{"formula": "SrCaCu2O4", "sg": "Amm2", "xc": "r2SCAN shifted to the HSE06 gap", "refractive index at 589 nm for light polarized along a": 2.89, "refractive index along the b axis at 589 nm": 1.84, "n (E ∥ c, λ = 589 nm)": 2.06}
{"formula": "Rb₂Sc₂PaSe₆", "sg": "C2/m, #12", "xc": "r2SCAN+rVV10", "formation enthalpy [eV per atom]": -1.8}
{"formula": "Y₂Co₃Si₅", "sg": "Ibam, #72", "xc": "r²SCAN", "unscreened plasma frequency [eV]": 2.69, "root mean square (RMS) electron velocity on the Fermi surface [×10⁵ m/s]": 3.01, "interconnect figure of merit ρλ [×10⁻¹⁶ Ω m²]": 22.2, "lowest free-carrier plasma energy [eV]": 2.39, "ωp,max [eV]": 2.98, "electrical resistivity times electron mean free path (ρ·λ) for transport along the best axis [×10⁻¹⁶ Ω m²]": 19.0}
{"formula": "InGa₆Sn", "sg": "Amm2, #38", "xc": "r²SCAN", "5s-projected local density of states at the Fermi level per eV per indium atom": 0.11, "5p-projected local density of states at the Fermi level per eV per indium atom": 0.22, "4s-projected local density of states at the Fermi level per eV per gallium atom": 0.089, "4p-projected local density of states at the Fermi level per eV per gallium atom": 0.30, "5s-projected local density of states at the Fermi level per eV per tin atom": 0.064, "5p-projected local density of states at the Fermi level per eV per tin atom": 0.33}
{"formula": "Sr₂CuGe₂Si", "sg": "Fmmm, #69", "xc": "r²SCAN", "4d-projected local density of states at the Fermi level per eV per strontium atom": 0.17, "3d-projected local density of states at the Fermi level per eV per copper atom": 0.038, "4s-projected local density of states at the Fermi level per eV per germanium atom": 0.003, "4p-projected local density of states at the Fermi level per eV per germanium atom": 0.15, "3p-projected local density of states at the Fermi level per eV per silicon atom": 0.13}
{"formula": "RbSiAsS4", "sg": "P21/m", "xc": "r2SCAN+rVV10", "occupation n_3p per S atom": 4.7, "band center ε_3p − E_VBM of occupied S states [eV]": -2.23}
{"formula": "La₃YCo₈P₈", "sg": "P4/mmm, #123", "xc": "r²SCAN", "shortest Co–P bond length [Å]": 2.20, "shortest Y–P bond length [Å]": 2.97, "shortest La–P bond length [Å]": 3.14}
{"formula": "RbNa₂Tl₃Cl₆", "sg": "C2/m, #12", "xc": "r2SCAN+rVV10", "occupation n_4p per Rb atom": 6.0, "band center ε_4p − E_VBM of occupied Rb states [eV]": -9.20, "occupation n_6s per Tl atom": 1.9, "band center ε_6s − E_VBM of occupied Tl states [eV]": -3.21, "occupation n_6p per Tl atom": 0.8, "occupation n_3p per Cl atom": 5.6}